Calculated properties

AlB2-type MgB2 in P6/mmm, Cr(Mg), substitution level 1/8 by SCAN (remark: doubtful: it includes the strain energy of another functional's geometry) -> substitution energy 0.20 eV
KNa2YCl6 in R3, Se(Cl) (site 1 of 2), substitution level 1/18 by DFT-PBEsol -> substitution energy 3.23 eV
Fe4CoPtNi2 in Pmm2, Cr(Fe) (next to 4 Co, 4 Fe, 2 Ni and 2 Pt), substitution level 1/16 by DFT-PBEsol (remark: doubtful) -> substitution energy -0.15 eV
Ca2Rh3Pt in R-3m, Sr(Ca), substitution level 1/8 by SCAN (remark: doubtful: it includes the strain energy of another functional's geometry) -> substitution energy 0.59 eV
Li2O in Pnma, Ni substituting for Li (3-fold site), 1 in 32 by DFT-PBEsol -> substitution energy 3.81 eV
Ir4Ni in R-3m, Cu(Ni), substitution level 1/7 by MS-B86bl (remark: doubtful: it includes the strain energy of another functional's geometry) -> substitution energy 0.13 eV
Ga7P4Sb3 in Cm, As(Sb) (site 1 of 3), substitution level 1/9 by DFT (LDA) (remark: doubtful: it includes the strain energy of another functional's geometry) -> substitution energy -0.63 eV
Pd2AuSe3 in P-3m1, Bi(Au), substitution level 1/6 by DFT-PBEsol -> substitution energy -1.11 eV
Mg3YPd4 in P4/mmm, Zr substituting for Y, 1 in 4 by DFT-r2SCAN -> substitution energy 0.34 eV
BaCuO2 in P4/mmm, Se substituting for O, 1 in 16 by optB88-vdW (remark: doubtful: it includes the strain energy of another functional's geometry) -> substitution energy 3.64 eV
SrMgGe in Pnma, Sb substituting for Ge, 1 in 8 by optB86b-vdW (remark: doubtful: it includes the strain energy of another functional's geometry) -> substitution energy -0.35 eV
Y4AgIn in P4/mmm, Pd(Ag), substitution level 1/4 by r²SCAN+SOC -> substitution energy -1.05 eV